Calculated properties

crystal	symmetry	system	functional	remark	E_surf [J/m^2]
Y2ScRh3	Cmmm, No. 65	(010) surface, d_slab = 14.1 Å	DFT (PBEsol)	-	1.31
TaNbW4	P-3m1	(11-20) surface, 6.8 Å film	hybrid DFT (HSE06)	doubtful: it includes the strain energy of another functional's geometry	3.47